{"compound": "Al8Mo3", "space_group": "C2/m", "system": "added Mo atom, having taken the site of one Al, which it pushed off, cell with β = 101°", "method": "RPBE + defect scattering theory", "remark": "not checked against measurements; only the initial slope, as a whole at.% may add far less; may not be converged with the cell's size; less reliable, as a host atom has left its site", "direction-averaged residual resistivity per atomic percent in the dilute limit [μΩ cm per at.%]": 11400}
{"compound": "nickel disilicide", "space_group": "Fm-3m, No. 225", "system": "added Pt atom, having taken the site of one Ni, which it pushed off", "method": "LAK + defect scattering theory", "remark": "not checked against measurements; the real crystal may never be dilute in its defects; less reliable, as a host atom has left its site", "dilute-limit defect resistivity per at.% [μΩ cm per at.%]": 16.8}
{"compound": "Al₃Ni", "space_group": "Pnma, No. 62", "system": "Al vacancy adjacent to N in an interstitial position, vacancy on the 8d Al site", "method": "r²SCAN + defect scattering theory", "remark": "not checked against measurements; only metastable, as the same atoms are lower as a pair", "direction-averaged residual resistivity per atomic percent in the dilute limit [μΩ cm per at.%]": 46.1, "specific residual resistivity along the a axis (dilute limit) [μΩ cm per at.%]": 51.2, "b-axis residual resistivity per atomic percent in the dilute limit [μΩ cm per at.%]": 39.4, "Δρ0,c per at.% in the dilute limit [μΩ cm per at.%]": 47.8}
{"compound": "Ni5Al3", "space_group": "Cmmm", "system": "interstitial O next to a vacancy of Ni, vacancy on the 2a Ni site, with the a axis shorter than b", "method": "r²SCAN + defect scattering theory", "remark": "not checked against measurements", "direction-averaged residual resistivity per atomic percent in the dilute limit [μΩ cm per at.%]": 31.9, "specific residual resistivity along the a axis (dilute limit) [μΩ cm per at.%]": 24.5, "b-axis residual resistivity per atomic percent in the dilute limit [μΩ cm per at.%]": 40.7, "Δρ0,c per at.% in the dilute limit [μΩ cm per at.%]": 30.5}
{"compound": "ScAl", "space_group": "Pm-3m", "system": "interstitial O next to a vacancy of Al", "method": "r²SCAN + defect scattering theory", "remark": "not checked against measurements", "dilute-limit defect resistivity per at.% [μΩ cm per at.%]": 19.8}
{"compound": "HfAl", "space_group": "Cmcm, No. 63", "system": "C at a vacancy of Al near Al on Hf's site", "method": "PBEsol + defect scattering theory", "remark": "not checked against measurements; another form has nearly the same energy", "direction-averaged residual resistivity per atomic percent in the dilute limit [μΩ cm per at.%]": 58.6}
{"compound": "Cu2Al3", "space_group": "P-3m1", "system": "interstitial C, having pushed one Cu off its site", "method": "LAK + defect scattering theory", "remark": "not checked against measurements; less reliable, as a host atom has left its site", "direction-averaged residual resistivity per atomic percent in the dilute limit [μΩ cm per at.%]": 39.1}
{"compound": "metallic silver", "space_group": "Fm-3m, No. 225", "system": "monovacancy adjacent to C in an interstitial position", "method": "r²SCAN + defect scattering theory", "dilute-limit defect resistivity per at.% [μΩ cm per at.%]": 10.4}
{"compound": "CoSi2", "space_group": "Fm-3m", "system": "interstitial Nb next to a vacancy of Co, in a hole beside the vacant site", "method": "LAK + defect scattering theory", "remark": "not checked against measurements", "dilute-limit defect resistivity per at.% [μΩ cm per at.%]": 20.7}
{"compound": "calcium monosilicide", "space_group": "Cmcm, No. 63", "system": "Ca vacancy adjacent to O in an interstitial position, in a hole beside the vacant site", "method": "RPBE + defect scattering theory", "remark": "not checked against measurements", "direction-averaged residual resistivity per atomic percent in the dilute limit [μΩ cm per at.%]": 55.7}